Computed values

We ran PBEsol on a (10-11)-oriented surface of Ti3Ta2Ir3O (P6_3/mcm, #193) and found that its work function φ is 4.03 eV. We ran r2SCAN on Ca4Ga2PaTaO12 (P-1, #2) and found that its atomic volume is 12.2 Å³/atom. We ran r2SCAN+rVV10 on KAlOS (Cmce) and found that its magnetization M is 0.00 μB/atom. When LiBC8 (C2/m, #12) is calculated with r2SCAN, the shear modulus of elasticity is 95 GPa and the modulus of elasticity in tension is 230 GPa. We ran r2SCAN+rVV10 on LiPtBi (P63/mmc) and found that its B0 is 91 GPa. When BaAgCuSiS4 (I-4, #82) is calculated with HSE06, the formation enthalpy is -1.06 eV per atom. We ran r2SCAN on Cd4Ta2O9 (P2_1/c, #14) and found that its density ρ is 8.56 g/cc, its signed distance to the hull of all other phases (positive above) is 17 meV atom⁻¹ and its cohesive energy per atom is 5.20 eV per atom. We ran r2SCAN on PdSbP (P2_13, #198) and found that its density ρ is 7.44 g/cc, its signed distance to the hull of all other phases (positive above) is 94 meV atom⁻¹, its cohesive energy per atom is 3.67 eV per atom and its density of states at the Fermi level is 0.16 per eV per atom. When TiTaS4 (C2/c) is calculated with rev-vdW-DF2, the density ρ is 4.95 g/cc, the signed distance to the hull of all other phases (positive above) is 29 meV atom⁻¹ and the density of states at the Fermi level is 0.33 per eV per atom. We ran r2SCAN+rVV10 on Rb2Ca3Si4Te4O24 (R-3, #148) and found that its atomic volume is 12.4 Å³/atom. When Cs4TiO4 (P42/nmc) is calculated with HSE06, the computed direct band gap is 4.82 eV and the computed band gap with SOC is 4.75 eV. We ran r2SCAN on a (0001)-oriented surface of Ti2PtAuBN (P-3m1, #164) and found that its surface energy per unit area is 0.86 J m⁻².